Simulation summary

Crystal  Space group  Case  Functional  Result
AuAlSn2O6  Pmm2  at 5 GPa  DFT-PBEsol  a-axis lattice constant 3.394 Å; unit cell dimension b 9.176 Å; c-axis lattice parameter 3.936 Å; calculated density 7.551 g/cm³; average nearest-neighbour interatomic distance 1.965 Å; mean bond length between the Sn site and its 5 nearest neighbours 2.010 Å
cubic GdPtSn3  Pm-3m  -  PBE+U  a-axis lattice constant 7.108 Å